{"formula": "TaCoSi", "sg": "F-43m", "xc": "DFT (PBEsol)", "formation energy per atom [eV/atom]": -0.7}
{"formula": "AlRu₂Sc₃", "sg": "P4/mmm", "xc": "optPBE-vdW", "formation energy per atom [eV/atom]": -0.6}
{"formula": "Al₂ZnHf₃", "sg": "P4/mmm", "xc": "r2SCAN meta-GGA", "formation energy per atom [eV/atom]": -0.3}
{"formula": "ZnGePAs", "sg": "I2₁2₁2₁", "xc": "r2SCAN meta-GGA", "formation energy per atom [eV/atom]": -0.3}
{"formula": "BaSrF4", "sg": "P4/mmm", "xc": "r2SCAN meta-GGA", "formation energy per atom [eV/atom]": -4.2}
{"formula": "Zn₄CdSe₅", "sg": "R3m", "xc": "r2SCAN meta-GGA", "formation energy per atom [eV/atom]": -0.8}
{"formula": "HfTaNb4N6", "sg": "P-6m2", "xc": "HSE06 hybrid DFT", "formation energy per atom [eV/atom]": -1.3}
{"formula": "Cd₃MgTe₄", "sg": "P3m1", "xc": "HSE06 hybrid DFT", "formation energy per atom [eV/atom]": -0.7}